ωB97M-V/SMD//B3LYP-D4 with no outer waters predicts that aqueous [Ce(H3SiO4)2(H2O)6]⁺ (square antiprismatic, doublet, ligand bound by 2 O, protonated at O ×6; ligand, in any protonation state: silicate) has a lowest Ce–O_ligand Wiberg bond index of 0.58, a highest Ce–O Wiberg bond index to the ligand of 0.63, a lowest Wiberg index between cerium and an aqua ligand of 0.18 and a maximum cerium–water bond order (Wiberg) of 0.29.